zinc-blende GaAs in F-43m, platinum interstitial, charge +1, spin 1/2, about C1 symmetry, nucleus: Pt with 3 As at 2.36 to 2.62 Å and 3 Ga at 2.43 to 2.73 Å, part of the defect, 2.36 Å from the atom with the most spin by r2SCAN on HSE06 geometries (remark: transition-metal guests' couplings missed their lab check; much of the isotropic part may be the PAW potential's error; the orbital term is left out, and may be large; in a test radical the isotropic part was over 25% off the all-electron value) -> isotropic hfcc for ¹⁹⁵Pt -334 MHz
amorphous In-Zn oxide (In:Zn = 1:5), Zn atom (bonded to 4 O at 1.92 to 2.05 Å), defect-free, quenched sample 5 by r2SCAN (remark: such values missed their lab check; a learned potential made the glass) -> ⁶⁷Zn C_Q 16.9 MHz, asymmetry parameter η of the electric field gradient tensor 0.48